{"compound": "Mn2RuAl3", "space_group": "P4/mmm", "method": "HSE06", "remark": "doubtful", "VRH shear modulus G [GPa]": 86.80, "Hill-averaged Young's modulus [GPa]": 207.9, "elastic tensor component C11 [GPa]": 212.6, "elastic tensor component C12 [GPa]": 84.67, "elastic tensor component C13 [GPa]": 79.96, "elastic tensor component C33 [GPa]": 140.7}
{"compound": "orthorhombic ordered InP0.25As0.25Sb0.5", "space_group": "No. 38", "method": "PET-MAD-S 1.6 (machine-learned potential)", "VRH shear modulus G [GPa]": 22.67, "Hill-averaged Young's modulus [GPa]": 59.17, "ν_VRH": 0.305, "empirical Vickers hardness estimate [GPa]": 3.423, "polycrystalline longitudinal elastic wave velocity vl [km s⁻¹]": 3.850, "polycrystalline transverse sound velocity [km s⁻¹]": 2.040}